Cd2Hg5S6Se2Zn (P1); GGA-PBEsol; enthalpy of mixing ΔH_mix from the Cm end members CdZn3S3Se and CdHg3S3Se 6.732 meV per atom